Within hybrid DFT (HSE06), cubic Sc3MgO (Pm-3m) is found to have a lowest q = 0 optical phonon frequency ν_opt (minus sign if imaginary) of 214.8 cm⁻¹.
A-Gd2O3 ((10-10) biaxial strain, ε = -1.2%) was studied in DFT (PBEsol), where its net magnetization equals 2.8 μB per atom.
cubic Ti6PtAg (Pm-3) was studied in r2SCAN+rVV10 (remark: doubtful: the average over energy may be far from the value at the Fermi level itself, and can even change the other way), where its density of states N(E) averaged over approximately E_F ± 0.2 eV equals 1.067 states/eV per atom.
Within PBEsol+DMFT, anti-CdI2-type Ti2O (P-3m1) (uniaxially strained by +2% along [1-100]) is found to have a computed band gap of 0.0 eV.
rhombohedral BaAgZnIn (R3m) was studied in PET-OMAD-S (machine-learned potential), where its lowest q = 0 optical phonon frequency ν_opt (minus sign if imaginary) equals 62.13 cm⁻¹.
Within hybrid DFT (HSE06), tetragonal Pb4CdTe5 (I4/mmm) is found to have a computed band gap of 0.7 eV.
tetragonal Zr6IrPd (I4/mmm) was studied in DFT (r2SCAN), where its density of states N(E) averaged over approximately E_F ± 0.2 eV equals 0.862 states/eV per atom.
Within PBEsol+DMFT, Fe (Fm-3m) is found to have a long-time d-shell moment in the paramagnet (maximum over sites) of 0.616 μ_B, a largest instantaneous d-shell magnetic moment of 1.918 μ_B and a quasiparticle mass renormalization of 1.896.
tetragonal LaPt2Cd2 (I4/mmm) was studied in DFT (r2SCAN), where its density equals 11.40 g/cm3, its avg. NN distance r_NN equals 2.822 Å, its unit cell dimension a equals 4.111 Å, its c-axis lattice parameter equals 13.00 Å and its Cd-site bond length averaged over the 4 nearest neighbours equals 2.819 Å.
Within r2SCAN+SOC, orthorhombic SrCdZn2In (Imm2) is found to have a mean atomic volume of 24 Å³/atom.
Within DFT (PBEsol), CsCaP (P-62m) is found to have a lowest q = 0 optical phonon frequency ν_opt (minus sign if imaginary) of -131.2 cm⁻¹.
rhombohedral B5Bi2As2Sb (R3m) ((0001) biaxial strain, ε = -1%) was studied in DFT (r2SCAN), where its computed lowest direct band-gap energy E_dir equals 0.671 eV.
Ca2Pd2Sn (Immm) was studied in hybrid DFT (HSE06), where its lowest q = 0 optical phonon frequency ν_opt (minus sign if imaginary) equals 77.71 cm⁻¹.
Within DFT (LDA), orthorhombic AgAuSn8 (C222) (remark: doubtful: the cell and its end members may not have kept one structure) is found to have a formation energy referenced to the Ccce phases of AuSn4 and AgSn4 of 0.456 meV/atom.
tetragonal Zr3BC3 (P4/mmm) was studied in hybrid DFT (HSE06) (remark: without LO-TO splitting), where its highest Γ-point phonon frequency equals 1284 cm⁻¹.
Within DFT (r2SCAN), orthorhombic Pb3ZnSe2Te2 (Amm2) (remark: doubtful) is found to have an electron effective mass of 0.20 m_0.